DFT results

| formula | symmetry | functional | remark | energy of formation [eV/atom] |
|---|---|---|---|---|
| Pb4Se3S | No. 8 | DFT (LDA) | doubtful: it includes the strain energy of another functional's geometry | -0.3 |